Calculated properties

Calculations on Hg4ZnS2Te3 [R3m] with HSE06 yield a computed band gap of 0.00 eV.

Calculations on Nb2MoO8 [P1] (+1.6% biaxial strain in the (001) plane) with MN12-SX yield a computed band gap of 3.80 eV.

Calculations on RhGeO4 [Cmmm, #65] (uniaxial strain ∥ [010]: +1%) with vdW-DF3-opt1 yield a computed band gap of 0.00 eV.

Calculations on ordered SrS0.25Se0.75 [Pmmm, #47] with HSE06 yield a computed band gap of 3.14 eV.

With HSEsol, we obtain for ordered Ge0.25Sn0.75O2 [C2/m, #12] a computed band gap of 2.70 eV.

Calculations on ScInAl2N4 [P-4m2] (-1.2% biaxial strain in the (100) plane) with LMBJ yield a computed band gap of 2.95 eV.

With HSE12s, we obtain for ordered Ta0.5Nb0.5W [Pm, #6] (constrained to the TaW2Mo lattice) a computed band gap of 0.00 eV.

Calculations on Sc2CoIn [P4/mmm, #123] ((100) plane strained biaxially by -1.5%, remaining dimensions unchanged) with HISS yield a computed band gap of 0.00 eV.

Calculations on BaAg2PtAu [I4mm, #107] (constrained to the BaMg2PtAu lattice) with r2SCAN+SOC yield a computed band gap of 0.00 eV.

Calculations on Ti2N [Pnnm] (on the lattice of Zr2N) with PBEsol yield a computed band gap of 0.00 eV.

With HSE03, we obtain for RuNi2Al3 [P-3m1, #164] a computed band gap of 0.00 eV.

Calculations on Ga5Sb3Se3 [Pmm2] with HSE06 yield a computed band gap of 0.79 eV.

Calculations on CsMg2Zn2As3 [Pmmm, #47] with HSEsol yield a computed band gap of 1.39 eV.

With WC, we obtain for Mn2B2Si [Cmmm] (-2.4% biaxial strain in the (001) plane) a computed band gap of 0.00 eV.

Calculations on ordered TiPdGe0.5Si0.5 [R3m, #160] with HSE06 yield a computed band gap of 1.04 eV.

Calculations on B2 CoAl [Pm-3m] (+3% shear strain between [001] and [110]) with AM05 yield a computed band gap of 0.00 eV. In the lab, unstrained CoAl (Pm-3m) shows a band gap of 0 eV (metallic, no gap).

Calculations on α-zinc pyrovanadate [C2/c, #15] (+2% equibiaxial strain in (001)) with HSE06 yield a computed band gap of 4.11 eV.

Calculations on ScHfN2 [R-3m, #166] with LAK yield a computed band gap of 0.00 eV.

With PBEsol, we obtain for Mg2ZnN2 [I4/mmm, #139] (under 4 GPa) a computed band gap of 0.26 eV.

With r2SCAN, we obtain for ordered Ga0.25Al0.75P0.5As0.5 [Pmm2, #25] (under 3 GPa) a computed band gap of 1.71 eV.

With LDA, we obtain for GaPSiSe [P3m1] a computed band gap of 0.53 eV.

Calculations on Ba2PbSrO4 [Cmmm] with HSE06 yield a computed band gap of 3.47 eV.

With rSCAN, we obtain for SrAu2Si2 [I4/mmm, #139] a computed band gap of 0.00 eV.

Calculations on YSeI [Pmmn, #59] (-1% equibiaxial strain in (001)) with sX-LDA yield a computed band gap of 2.59 eV.